Calculations on an O atom (bonded to 3 In and 1 Zn at 2.12 to 2.35 Å) in amorphous indium-zinc oxide (1:1 In:Zn) (defect-free, quenched sample 3) with r2SCAN with semicore states (remark: such values missed their lab check; a learned potential made the glass) yield a quadrupole coupling C_Q of ¹⁷O of 3.62 MHz.
With LAK on r2SCAN geometries, we obtain for an O atom (bonded to 2 In and 2 Ga at 1.87 to 2.45 Å) in InGaZnO4 in the amorphous state (defect-free, quenched sample 4) (remark: such values missed their lab check; a learned potential made the glass; the sign means little, as η is near 1) a quadrupole coupling C_Q of ¹⁷O of 2.19 MHz.
Calculations on an O atom (bonded to 3 In and 1 Zn; 3.17 Å from the defect) at an O vacancy holding two H (charge +2; as one H on metal and a hydroxyl; the missing O was bonded to 2 In, 1 Ga and 1 Zn; nearest metals In at 2.1 Å, Zn at 2.2 Å, In at 2.2 Å, Ga at 2.4 Å and Ga at 3.7 Å) in amorphous In-Ga-Zn oxide (In:Ga:Zn = 10:1:1) with LAK on r2SCAN geometries (remark: such values missed their lab check; a learned potential made the glass; the sign means little, as η is near 1) yield a quadrupole coupling C_Q of ¹⁷O of -1.63 MHz.
Calculations on an O atom (bonded to 2 In and 2 Zn; 3.15 Å from the defect) at an O vacancy (charge 0; the missing O was bonded to 1 In and 3 Zn; nearest metals In at 1.3 Å, Zn at 1.7 Å, Zn at 2.4 Å, Zn at 2.6 Å and Zn at 3.5 Å) in amorphous indium-zinc oxide (1:2 In:Zn) with HSE06 on r2SCAN geometries (remark: such values missed their lab check; a learned potential made the glass) yield a quadrupole coupling C_Q of ¹⁷O of 1.93 MHz.
Calculations on an O atom (bonded to 3 In and 1 Zn at 1.95 to 2.31 Å) in amorphous mixed oxide of indium, gallium and zinc in the atomic proportions 5:1:3 (defect-free, quenched sample 2) with r2SCAN (remark: such values missed their lab check; a learned potential made the glass) yield a quadrupole coupling C_Q of ¹⁷O of 1.76 MHz and a field-gradient asymmetry η of 0.33.
With HSE06 on r2SCAN geometries, we obtain for an O atom (bonded to 1 Ga and 3 Zn; 2.96 Å from the defect) at an O vacancy holding one H (charge -1; as H on metal; the missing O was bonded to 1 In and 3 Zn; nearest metals Ga at 1.5 Å, In at 1.8 Å, Zn at 2.5 Å, Zn at 2.6 Å and Zn at 3.3 Å) in amorphous mixed oxide of indium, gallium and zinc in the atomic proportions 1:1:4 (remark: such values missed their lab check; a learned potential made the glass; metals trap two of the electrons, and in HSE06 such forms are almost never as stable as charge +1; the sign means little, as η is near 1) a quadrupole coupling C_Q of ¹⁷O of -3.12 MHz.
Calculations on an O atom (bonded to 2 In, 1 Ga and 1 Zn; 3.97 Å from the defect) at interstitial H (charge -1; as H on metal; nearest metals Ga at 1.7 Å, Ga at 1.8 Å, In at 2.7 Å, Zn at 3.0 Å and Ga at 3.3 Å) in amorphous mixed oxide of indium, gallium and zinc in the atomic proportions 2:1:2 with HSE06 on r2SCAN geometries (remark: such values missed their lab check; a learned potential made the glass; usually not the lowest form at this charge) yield a quadrupole coupling C_Q of ¹⁷O of -2.23 MHz.
Calculations on an O atom (bonded to 2 Ga and 1 Zn; 3.61 Å from the defect) at an O vacancy (charge +2; the missing O was bonded to 2 Ga and 1 Zn; nearest metals Ga at 2.0 Å, Zn at 2.4 Å, Ga at 2.9 Å, Ga at 3.0 Å and Ga at 3.1 Å) in amorphous gallium-zinc oxide (5:1 Ga:Zn) with LAK on r2SCAN geometries (remark: such values missed their lab check; a learned potential made the glass; includes a lasting rearrangement of the glass) yield a quadrupole coupling C_Q of ¹⁷O of 4.98 MHz.
With LAK on r2SCAN geometries, we obtain for an O atom (bonded to 1 Ga and 2 Zn; 3.84 Å from the defect) at an O vacancy (charge +2; the missing O was bonded to 4 Zn; nearest metals Zn at 2.3 Å, Zn at 2.7 Å, Zn at 2.8 Å, Zn at 3.4 Å and Zn at 3.7 Å) in amorphous gallium-zinc oxide (1:5 Ga:Zn) (remark: such values missed their lab check; a learned potential made the glass) a quadrupole coupling C_Q of ¹⁷O of 5.17 MHz.
Calculations on an O atom (bonded to 1 In and 2 Ga at 1.85 to 2.05 Å) in amorphous mixed oxide of indium, gallium and zinc in the atomic proportions 4:2:3 (defect-free, quenched sample 1) with HSE06 on r2SCAN geometries (remark: such values missed their lab check; a learned potential made the glass) yield a quadrupole coupling C_Q of ¹⁷O of 5.97 MHz.
Calculations on an O atom (bonded to 2 In and 2 Zn at 1.92 to 2.17 Å) in amorphous mixed oxide of indium, gallium and zinc in the atomic proportions 2:1:1 (defect-free, quenched sample 1) with LAK on r2SCAN geometries (remark: such values missed their lab check; a learned potential made the glass; the sign means little, as η is near 1) yield a quadrupole coupling C_Q of ¹⁷O of 1.48 MHz.
With LAK on r2SCAN geometries, we obtain for an O atom (bonded to 1 In and 2 Ga; 3.75 Å from the defect) at an O vacancy (charge +2; the missing O was bonded to 1 In and 2 Ga; nearest metals Ga at 1.7 Å, Ga at 2.1 Å, In at 2.8 Å, Zn at 3.0 Å and Ga at 3.4 Å) in amorphous mixed oxide of indium, gallium and zinc in the atomic proportions 1:4:1 (remark: such values missed their lab check; a learned potential made the glass) a quadrupole coupling C_Q of ¹⁷O of 4.91 MHz.
Calculations on an O atom (bonded to 2 In and 2 Zn at 1.92 to 2.13 Å) in amorphous mixed oxide of indium, gallium and zinc in the atomic proportions 2:2:1 (defect-free, quenched sample 1) with r2SCAN with semicore states (remark: such values missed their lab check; a learned potential made the glass) yield a quadrupole coupling C_Q of ¹⁷O of 1.52 MHz.
With HSE06 on r2SCAN geometries, we obtain for an O atom (bonded to 1 In and 3 Zn; 3.12 Å from the defect) at an O vacancy (charge 0; the missing O was bonded to 1 In and 3 Zn; nearest metals In at 1.7 Å, Zn at 1.8 Å, Zn at 1.9 Å, Zn at 2.3 Å and Zn at 3.4 Å) in amorphous indium-zinc oxide (1:3 In:Zn) (remark: such values missed their lab check; a learned potential made the glass; the sign means little, as η is near 1) a quadrupole coupling C_Q of ¹⁷O of 1.55 MHz.
With r2SCAN with semicore states, we obtain for an O atom (bonded to 2 In and 2 Ga at 2.05 to 2.17 Å) in amorphous In-Ga oxide (In:Ga = 1:2) (defect-free, quenched sample 1) (remark: such values missed their lab check; a learned potential made the glass) a quadrupole coupling C_Q of ¹⁷O of -2.38 MHz.
With LAK on r2SCAN geometries, we obtain for an O atom (bonded to 3 In; 2.68 Å from the defect) at an O vacancy (charge +2; the missing O was bonded to 3 In; nearest metals In at 2.5 Å, In at 2.9 Å, In at 3.2 Å, In at 3.6 Å and In at 3.8 Å) in amorphous In2O3 (remark: such values missed their lab check; a learned potential made the glass; includes a lasting rearrangement of the glass) a quadrupole coupling C_Q of ¹⁷O of 3.29 MHz.
Calculations on an O atom (bonded to 1 In and 2 Ga; 3.66 Å from the defect) at interstitial H (charge -1; as a hydroxyl; nearest metals Ga at 2.4 Å, In at 2.6 Å, Zn at 2.9 Å, Ga at 3.1 Å and Ga at 3.3 Å) in amorphous mixed oxide of indium, gallium and zinc in the atomic proportions 1:1:2 with LAK on r2SCAN geometries (remark: such values missed their lab check; a learned potential made the glass; metals trap two of the electrons, and in HSE06 such forms are almost never as stable as charge +1; includes a lasting rearrangement of the glass) yield a quadrupole coupling C_Q of ¹⁷O of 5.06 MHz.
With LAK on r2SCAN geometries, we obtain for an O atom (bonded to 4 In; 3.28 Å from the defect) at interstitial H (charge +1; as a hydroxyl; nearest metals In at 2.6 Å, In at 2.7 Å, In at 2.7 Å, In at 2.8 Å and In at 3.0 Å) in amorphous indium-zinc oxide (5:1 In:Zn) (remark: such values missed their lab check; a learned potential made the glass) a quadrupole coupling C_Q of ¹⁷O of 1.45 MHz.
Calculations on an O atom (bonded to 2 In and 2 Ga at 2.00 to 2.21 Å) in amorphous indium-gallium oxide (1:1 In:Ga) (defect-free, quenched sample 2) with r2SCAN (remark: such values missed their lab check; a learned potential made the glass; the sign means little, as η is near 1) yield a quadrupole coupling C_Q of ¹⁷O of 2.45 MHz and a field-gradient asymmetry η of 0.98.
With r2SCAN, we obtain for an O atom (bonded to 1 In and 3 Zn; 3.60 Å from the defect) at interstitial H (charge +1; as a hydroxyl; nearest metals Zn at 2.5 Å, Zn at 2.6 Å, In at 2.6 Å, In at 2.6 Å and In at 2.8 Å) in amorphous In-Ga-Zn oxide (In:Ga:Zn = 5:1:6) (remark: such values missed their lab check; a learned potential made the glass) a quadrupole coupling C_Q of ¹⁷O of -2.79 MHz and a field-gradient asymmetry η of 0.33.
With r2SCAN, we obtain for an O atom (bonded to 1 In, 1 Ga and 1 Zn at 1.80 to 2.11 Å) (the lower in coupling of 2 such) in amorphous mixed oxide of indium, gallium and zinc in the atomic proportions 3:2:1 (defect-free, quenched sample 2) (remark: such values missed their lab check; a learned potential made the glass) a quadrupole coupling C_Q of ¹⁷O of -3.60 MHz and a field-gradient asymmetry η of 0.57.
With HSE06 on r2SCAN geometries, we obtain for an O atom (bonded to 3 Ga; to 4 Ga without the defect; 2.87 Å from the defect) at an O vacancy holding one H (charge -1; as H on metal; the missing O was bonded to 3 Ga; nearest metals Ga at 1.3 Å, Ga at 1.6 Å, Ga at 2.6 Å, Ga at 3.5 Å and Ga at 3.5 Å) in Ga2O3 in the amorphous state (remark: such values missed their lab check; a learned potential made the glass; metals trap two of the electrons, and in HSE06 such forms are almost never as stable as charge +1) a quadrupole coupling C_Q of ¹⁷O of 5.02 MHz.
Calculations on an O atom (of a hydroxyl; neighbours Ga at 1.90 Å (which has 4 O), In at 2.12 Å (6 O); H at 1.004 Å; 1.0 Å from the defect) at interstitial H (charge -1; as a hydroxyl; nearest metals Ga at 2.5 Å, In at 2.5 Å, Ga at 2.6 Å, Ga at 3.0 Å and Ga at 3.0 Å) in amorphous mixed oxide of indium, gallium and zinc in the atomic proportions 2:3:1 with LAK on r2SCAN geometries (remark: such values missed their lab check; a learned potential made the glass; it may ionize in a larger cell; metals trap two of the electrons, and in HSE06 such forms are almost never as stable as charge +1) yield a quadrupole coupling C_Q of ¹⁷O of 5.84 MHz and a field-gradient asymmetry η of 0.72.
Calculations on an O atom (bonded to 3 In and 1 Ga; to 2 In and 1 Ga without the defect; 2.88 Å from the defect) at interstitial H (charge -1; as a hydroxyl; nearest metals In at 2.7 Å, In at 2.7 Å, In at 2.9 Å, In at 3.0 Å and Ga at 3.0 Å) in amorphous mixed oxide of indium, gallium and zinc in the atomic proportions 3:1:1 with HSE06 on r2SCAN geometries (remark: such values missed their lab check; a learned potential made the glass; metals trap two of the electrons, and in HSE06 such forms are almost never as stable as charge +1) yield a quadrupole coupling C_Q of ¹⁷O of 2.64 MHz.